With PBE+D3(BJ), we obtain for In3GaP2As2 (space group Amm2) (at 2 GPa) a theoretical electronic band gap of 0.3 eV.
With PBE, we obtain for C15 ScAl2 a bulk modulus K of 88 GPa.
Calculations on orthorhombic NbWTi2O8 (space group Imm2, no. 44) with PET-MAD-S 1.6 (machine-learned potential) yield a volume per atom of 11 Å³/atom.
Calculations on monoclinic SnZn2CdO4 (space group Pm, no. 6) with SevenNet-0 (machine-learned potential) (remark: without LO-TO splitting) yield a highest Γ-point phonon frequency of 514 1/cm.
Calculations on RuCo4Ni2 (space group Cm) (+0.8% biaxial strain in the (010) plane) with PBEsol yield a cell length a of 10.90 angstrom, a lattice parameter b of 2.470 angstrom, a cell parameter along the c axis of 6.139 angstrom, a mass per unit volume of 9.836 g/cm^3, a ⟨d_NN⟩ of 2.442 angstrom and a shortest bond length from Ru to its first coordination sphere of 2.470 angstrom.
With r²SCAN, we obtain for tetragonal Fe (space group I4/mmm, no. 139) an electronic density of states near the Fermi level (within about 0.4 eV) of 1.074 states/eV per atom and a largest atomic spin magnetic moment of 2.539 μB. In experiments on Fe (fcc, Fm-3m), the ordered moment is 0.7 μB (for Fe, metastable fcc phase).
Calculations on Cd2SeTe (space group P-4m2) (+1% biaxial strain in the (001) plane) with PBEsol yield a cell length a of 4.503 angstrom, a cell parameter along the c axis of 6.178 angstrom, a mass per unit volume of 5.720 g/cm^3, a ⟨d_NN⟩ of 2.701 angstrom, a shortest bond length from Cd to its first coordination sphere of 2.670 angstrom and a longest Cd–X distance (X = first-shell neighbor) of 2.793 angstrom.
Calculations on cubic Fe4Co3Pd (space group Im-3m, no. 229) with SevenNet-l3i5 (machine-learned potential) yield a bulk modulus K of 187 GPa.
Calculations on trigonal ordered Hf0.5Zr0.5S1.5Se0.5 (space group P3m1, no. 156) (+3.6% biaxial strain in the (0001) plane, other dimensions held) with GW (G0W0@PBE) yield a theoretical minimum direct energy gap of 2.127 eV.
With PBEsol, we obtain for HfVO4 (space group P21/c) a ΔH_f of -2.9 eV/atom.
With r²SCAN, we obtain for monoclinic TiVSi4 (space group P2/c, no. 13) (+1% uniaxial strain along [100]) an electronic density of states near the Fermi level (within about 0.4 eV) of 0.362 states/eV per atom, a total energy per atom referenced to zero strain of 0.961 meV atom⁻¹ and an axial stress under uniaxial loading (tensile positive) of 2.336 GPa.
Calculations on ScIn2GaO6 (space group R3) (-1.5% biaxial strain in the (10-10) plane) with PBEsol yield a total energy per atom referenced to zero strain of 4.654 meV atom⁻¹ and a mean in-plane stress σ_∥ (positive = tensile) of -3.965 GPa.